1. gaseous SnF2Br, name: bromodifluorotin: binary-encounter-Bethe (BEB) theory on G0W0 levels//ωB97X-D3(BJ) (remark: not checked against measurements) electron-impact total ionization cross section (TICS) at 12 eV 0.146 Å², electron-impact total ionization cross section (TICS) at 15 eV 1.12 Å², electron-impact total ionization cross section (TICS) at 20 eV 3.31 Å², electron-impact total ionization cross section (TICS) at 30 eV 6.35 Å², electron-impact total ionization cross section (TICS) at 50 eV 8.89 Å², electron-impact total ionization cross section (TICS) at 70 eV 9.54 Å²
2. aqueous cleavage of the Si-H bond of SiH-H on an edge of a ten-atom cage cut from silicon and capped with H, as on a (100) face (a cluster model of silicon) by OH⁻ with N(CH3)4⁺, explicit solvation by 3 extra waters, 1 molar etchant in preassociated form, associative channel: ωB97M-V/SMD//B3LYP-D4 (remark: this method missed its lab check) Eel(reactant complex) − Eel(separated reactants) -34.5 kJ mol⁻¹, electronic energy of the first transition state (Si-O bond formation) relative to the separated reactants -29.2 kJ mol⁻¹, ΔE_elec of the first intermediate (adduct) vs. separated reactants -60.9 kJ mol⁻¹, second-step (Si–H bond scission) transition-state electronic energy relative to the reactants at infinite separation -11.4 kJ mol⁻¹, electronic energy of the second intermediate (bond cleaved, new group on the central atom) relative to the separated reactants -6.8 kJ mol⁻¹, electronic energy of the third transition state (hydrogen transfer) with respect to the separated reactants -3.8 kJ mol⁻¹
3. short-circuited Mo(110)/Hf0.5Zr0.5O2(001)/Mo(110) capacitor with a polar Pca2_1 film, 8 cation planes thick, ordered alloy, bcc Mo strained to fit the film, abrupt single-domain model, polarization counted from cubic fluorite, with Sc in place of all the outermost cations and 1/2 O removed for each outermost cation at its top interface: PBEsol on r2SCAN+rVV10 geometries (remark: not checked against measurements) up-minus-down polarization difference in n-type SBH, averaged over both electrodes -0.80 eV, energy per unit area for upward polarization relative to downward -0.58 J m-2
4. oxidative addition step Ir(acac)(CO)2 (g) + HBr (g) → IrH(acac)Br(CO)2 (g), acac: acetylacetonate: PBE0-D3(BJ)//ωB97X-D3(BJ) (remark: the same calculation in ωB97M-V missed its lab check on activation energies) ΔH‡(298 K) relative to separated reactants on the singlet surface 38.9 kJ mol⁻¹